[MACE-MPA-0 (machine-learned potential)] Zr2ZnAl (Pmmm): B_0 = 101 GPa
[MACE-MPA-0 (machine-learned potential)] InAl5N5Sb (Cm): B_0 = 80 GPa
[DFT (PBEsol)] Zr6MoCu (Pmmm): B_0 = 113 GPa
[MACE-MPA-0 (machine-learned potential)] Sc3As2Se (C2/m, No. 12), ordered, space group C2/m: B_0 = 76 GPa
[EAM (force field)] Fe8CoNi (P3m1, No. 156): B_0 = 115 GPa
[DFT (PBEsol)] BeMg3S4 (I-42m): B_0 = 66 GPa
[MACE-MPA-0 (machine-learned potential)] FeIr4Al3 (P4/mmm): B_0 = 261 GPa
[DFT (PBEsol)] AgZn2InSe4 (Pm, No. 6): B_0 = 57 GPa
[DFT (PBEsol)] Zr2VCu3 (P4/mmm, No. 123): B_0 = 142 GPa
[PET-MAD-S 1.6 (machine-learned potential)] Rb2Hg3Ti2S8 (P-1): B_0 = 17 GPa
[PET-OMat-S (machine-learned potential)] CdGePSb (I212121, No. 24): B_0 = 48 GPa
[r²SCAN+rVV10] TlPb2F5 (I4/mmm, No. 139), constrained to the CsPb2F5 lattice: B_0 = 30 GPa
[DFT (PBEsol)] Pt2Ni3Pb4 (P3m1, No. 156), constrained to the Pt2Ni3Sn4 lattice: B_0 = 178 GPa
[PET-OMAD-S (machine-learned potential)] Sc4Al3N7 (R3m): B_0 = 222 GPa
[DFT (r2SCAN)] RbAuTeSe2 (C2/c, No. 15), constrained to the CsAuTeSe2 lattice: B_0 = 8 GPa
[hybrid DFT (HSE06)] BaNiCu2 (R-3m, No. 166): B_0 = 54 GPa
[DFT (PBEsol)] FeSbP (Pmn21), on the lattice of RuSbP: B_0 = 84 GPa
[vdW-DF-cx] Ba4SbTe2I (I4/mmm): B_0 = 31 GPa
[DFT (PBEsol)] Rb2PtC6N6 (P-31m, No. 162): B_0 = 15 GPa
[PET-OMat-S (machine-learned potential)] WMnPd4 (P4/mmm, No. 123) (remark: not the ground state): B_0 = 116 GPa
[PET-OMat-S (machine-learned potential)] YSc3Sb3Te (Imma): B_0 = 61 GPa
[DFT (r2SCAN)] ordered Cd0.75Zn0.25S0.5Te0.5 (P3m1, No. 156): B_0 = 51 GPa
[DFT (PBEsol)] Ta3Si5Ge (C2, No. 5): B_0 = 192 GPa
[HISS] MnWB (P4/mbm, No. 127) (remark: doubtful): B_0 = 196 GPa